crystal & symmetry & method & result \\
\hline
Au1 La1 Sr1 & Cmcm & r²SCAN & reflectance at 450 nm 52 %; reflectance at 550 nm 64 %; reflectance at 633 nm 65 %; reflectance at 650 nm 65 % \\
Ba3 O20 Si4 Te1 Zn6 & C2/m & r²SCAN & occupation n_5s per Te atom 0.7; tellurium 5s band centre (filled states only, valence band top at zero) -9.24 eV; occupation n_5p per Te atom 1.2; tellurium 5p band centre (filled states only, valence band top at zero) -5.36 eV; occupation n_2p per O atom 5.3; oxygen 2p band centre (filled states only, valence band top at zero) -2.94 eV \\
Ba1 P5 & P21/m & r2SCAN+rVV10 & ωp 1.92 eV; √⟨v_F²⟩ 3.21 ×10⁵ m/s; interconnect figure of merit ρλ 46.1 ×10⁻¹⁶ Ω m²; ωp,min 0.96 eV; max. plasma freq. 2.76 eV; electrical resistivity times electron mean free path (ρ·λ) for transport along the best axis 25.1 ×10⁻¹⁶ Ω m² \\
Cl5 O1 Pa1 Rb2 & I4mm & r2SCAN+rVV10 shifted to the HSE06 gap & long-wavelength refractive index 1.69; high-frequency dielectric constant 2.87; refractive index n (λ = 589 nm) 1.72; long-wavelength birefringence 0.016; birefringence value (Δn) at λ = 589 nm 0.014; Abbe no. 41 \\